Computed values

[DFT (PBEsol)] rhombohedral Ti2CO (space group R-3m), P at the C position, 1 out of 7: N(E) within ~0.4 eV of EF = 0.429 states/eV per atom
[r2SCAN meta-GGA] trigonal GeSi2C2Sn (space group P3m1), N at the C position (site 4 of 4), 1 out of 12: N(E) within ~0.4 eV of EF = 0.157 states/eV per atom
[DFT (PBEsol)] rhombohedral FePd intermetallic (space group R-3m): N(E) within ~0.4 eV of EF = 0.955 states/eV per atom, near-EF spin polarization = -66.62 %, largest on-site spin moment = 2.987 μ_B [observed: FePd (P4/mmm): ordered moment 2.9 μB (for Fe, neutron diffraction)]
[DFT (PBE)] hexagonal tin molybdenum selenide (SnMoSe4) (space group P-6m2): N(E) within ~0.4 eV of EF = 0.307 states/eV per atom
[RPBE] Ba2FeNbO6 (space group Pmm2) (remark: not the ground state): N(E) within ~0.4 eV of EF = 0.193 states/eV per atom, near-EF spin polarization = -47.59 %, largest on-site spin moment = 3.490 μ_B
[PBE+D3(BJ)] tetragonal HgIn2 intermetallic (space group I4/mmm), Cd at the In position, Cd doping level: 25%: N(E) within ~0.4 eV of EF = 0.388 states/eV per atom
[DFT (PBE)] 1T-TaS2, P at the S position, 1 out of 18: N(E) within ~0.4 eV of EF = 0.440 states/eV per atom
[PBE+D3(BJ)] trigonal Pt3Se4Te2 (space group P3m1), S at the Se position (site 1 of 4), 1 out of 16: N(E) within ~0.4 eV of EF = 0.298 states/eV per atom
[DFT (PBEsol)] rocksalt ZrN (space group Fm-3m), neutral missing Zr atom, supercell of 54 atoms: N(E) within ~0.4 eV of EF = 0.278 states/eV per atom
[r2SCAN meta-GGA] trigonal hafnium zirconium nitride (Hf5ZrN6) (space group P31m), neutral missing Hf atom (site 2 of 2), supercell of 36 atoms: N(E) within ~0.4 eV of EF = 0.241 states/eV per atom
[r2SCAN meta-GGA] InAlB2P4 (space group R3m) (remark: doubtful: the average over energy may be far from the value at the Fermi level itself, and can even change the other way): N(E) within ~0.4 eV of EF = 0.052 states/eV per atom
[r2SCAN meta-GGA] monoclinic ruthenium oxide (Ru2O3) (space group C2/c): N(E) within ~0.4 eV of EF = 0.330 states/eV per atom
[DFT-LDA] orthorhombic tantalum tungsten titanium silicide (Ta2WTiSi4) (space group Pmm2), neutral Ta on the Ti site, supercell of 32 atoms: N(E) within ~0.4 eV of EF = 0.469 states/eV per atom
[DFT (PBE)] Ti5Co (space group R-3m): N(E) within ~0.4 eV of EF = 1.272 states/eV per atom, free-carrier plasma energy averaged over all directions = 3.213 eV, intraband plasma frequency ωp (E ∥ ab) = 3.067 eV, unscreened plasma frequency along c = 3.488 eV, directionally averaged resistivity–mean free path product = 11.62 10⁻¹⁶ Ω m², ρ0λ within the basal plane = 12.36 10⁻¹⁶ Ω m²
[rVV10] V2Ta Laves phase (space group Fd-3m), Sn at the Ta position, 1 out of 8: N(E) within ~0.4 eV of EF = 1.166 states/eV per atom
[DFT (PBE)] tetragonal CuZrSiAs (space group P4/nmm): N(E) within ~0.4 eV of EF = 0.198 states/eV per atom
[RPBE] V2Ta2TeSe7, 2D form: N(E) within ~0.4 eV of EF = 0.493 states/eV per atom, near-EF spin polarization = 24.77 %, largest on-site spin moment = 1.374 μ_B
[DFT (PBEsol)] hexagonal hafnium zirconium niobium nitride (HfZr2NbN4) (space group P-6m2): N(E) within ~0.4 eV of EF = 0.325 states/eV per atom
[DFT-LDA] IrCu6Al (space group R-3m), Sn substituting for Al, 1 in 4: N(E) within ~0.4 eV of EF = 0.491 states/eV per atom
[vdW-DF2] PtPdTe2Se2 (space group P3m1): N(E) within ~0.4 eV of EF = 0.375 states/eV per atom
[optB88-vdW] TiCu (space group P-6m2), neutral Ti-on-Cu antisite, 36-atom cell: N(E) within ~0.4 eV of EF = 1.047 states/eV per atom
[DFT-LDA] tetragonal Ag6InSn intermetallic (space group P4/mmm) (remark: doubtful): N(E) within ~0.4 eV of EF = 0.264 states/eV per atom
[DFT (PBEsol)] Si5C (space group P-6m2), Al substituting for Si (site 3 of 5), 1 in 30: N(E) within ~0.4 eV of EF = 0.171 states/eV per atom
[DFT (PBEsol)] CoP3 skutterudite, Zn at the Co position, Zn doping level: 12.5%: N(E) within ~0.4 eV of EF = 0.171 states/eV per atom